Simulation summary

Compound; Symmetry; System; Functional; Result
Fe5Ga2Ge; I4/mmm; -; MACE-MPA-0 (machine-learned potential); "elastic constant C44 103.3 GPa; Poisson's ratio (Hill average) 0.336; longitudinal speed of sound in a polycrystal 5.130 km/s; transverse speed of sound in a polycrystal 2.550 km/s; elastic Debye temperature 368.6 K"
Rb2NbBr4I2; I4/mmm; -; SOGGA; formation energy -1.3 eV per atom
K2GeBr6; I4/m; on the lattice of K2GeCl6; SevenNet-l3i5 (machine-learned potential); "elastic constant C44 7.66 GPa; Poisson's ratio (Hill average) 0.405"
Ge2CdS2Te; P-3m1; -; PBEsol; hole mass (harmonic mean over directions) 0.434 m_e